Simulation summary

Crystal	Functional	Remark	log10 of an upper bound on the rate constant in s⁻¹ at 300 °C, in 100 Pa of N₂
gas-phase reaction Si(CH3)3(N(CH3)2) → Si(CH3)3(NCH3) + CH3	a collision-limit estimate on ωB97M-V//PBE0-D3(BJ) with Lindemann falloff	not checked against measurements	-12.3
gas-phase reaction Ti(CH3)Cl3 → Ti(CH3)Cl2 + Cl	a collision-limit estimate on ωB97M(2)//PBE0-D3(BJ) with Lindemann falloff	not checked against measurements	-20.1
gas-phase reaction Zr(N(CH3)2)3Cp → Zr(N(CH3)2)3 + Cp	a collision-limit estimate on ωB97M(2)//PBE0-D3(BJ) with Lindemann falloff	not checked against measurements	-17.7
gas-phase reaction RhCp(CO)2 → Rh(CO)2 + Cp	a collision-limit estimate on CCSD(T)//PBE0-D3(BJ) with Lindemann falloff	not checked against measurements	-15.5
gas-phase reaction WOCl3 → WOCl2 + Cl	a collision-limit estimate on PBE0-D3(BJ) with Lindemann falloff	not checked against measurements; a ground state's spin is unsure	-17.0
gas-phase reaction NbI5 → NbI4 + I	a collision-limit estimate on r2SCAN-D4//PBE0-D3(BJ) with Lindemann falloff	not checked against measurements	2.3
the gas-phase reaction CHCOH → CHCO + H	a collision-limit estimate on CCSD(T)//PBE0-D3(BJ) with Lindemann falloff	not checked against measurements	-14.0
gas-phase reaction CH2NH → CHNH + H	a collision-limit estimate on PBE0-D3(BJ) with Lindemann falloff	not checked against measurements	-22.1